Calculated properties

* PtSbS in No. 29: DFT (r2SCAN) formation energy per atom -0.45 eV/atom
* Rh2NiSi in No. 225: DFT (r2SCAN) formation energy per atom -0.51 eV/atom
* BaAgIn2Sn in No. 44: DFT (r2SCAN) formation energy per atom -0.46 eV/atom
* BiHgTeI in No. 156: r2SCAN+rVV10 formation energy per atom -0.20 eV/atom
* Sr2MnScO6 in Fm-3m: r2SCAN+U formation energy per atom -2.89 eV/atom
* ScCu4ZnGa2 in No. 166: DFT (r2SCAN) formation energy per atom -0.20 eV/atom
* Cs3UBr2Cl6 in No. 12: r2SCAN+U formation energy per atom -1.99 eV/atom
* NaAg2CuCl6 in No. 1: r2SCAN+U formation energy per atom -0.90 eV/atom
* Rb4Zn7As7 in No. 63: r2SCAN+rVV10 formation energy per atom -0.46 eV/atom
* Sc2ZrFe9 in R-3m: DFT (r2SCAN) formation energy per atom -0.10 eV/atom
* HfZn3 in No. 166: DFT (r2SCAN) formation energy per atom -0.23 eV/atom
* K2Ce2PuS6 in No. 12: r2SCAN+rVV10 formation energy per atom -2.04 eV/atom
* La12Fe6Ge in No. 204: DFT (r2SCAN) formation energy per atom 0.07 eV/atom
* Tl3YSe3 in No. 11: r2SCAN+rVV10 formation energy per atom -1.09 eV/atom
* Sr2Hg(BO3)2 in C2/m: DFT (r2SCAN) formation energy per atom -2.51 eV/atom
* TiTaFeIr in No. 216: DFT (r2SCAN) formation energy per atom -0.49 eV/atom
* ScHfRuAl in P4mm: DFT (r2SCAN) formation energy per atom -0.62 eV/atom
* Y6P2TeSe3 in C2/m: DFT (r2SCAN) formation energy per atom -1.95 eV/atom
* Hf2RhAs in No. 11: DFT (r2SCAN) formation energy per atom -0.96 eV/atom
* C16H14NPS2 in No. 7: r2SCAN+rVV10 formation energy per atom 0.03 eV/atom
* Sr3As2 (strontium arsenide) in No. 164: r2SCAN+rVV10 formation energy per atom -1.33 eV/atom; vs expt.: Sr3As2 (phase not stated): formation enthalpy -147.3 kcal/mol (298 K)
* Na5LiMn2(CO3)2(PO4)2 in No. 6: r2SCAN+U formation energy per atom -2.26 eV/atom
* Ba7Mn(BO3)6 in No. 148: r2SCAN+U formation energy per atom -2.98 eV/atom
* CsRb(ClO3)2 in No. 15: DFT (r2SCAN) formation energy per atom -0.80 eV/atom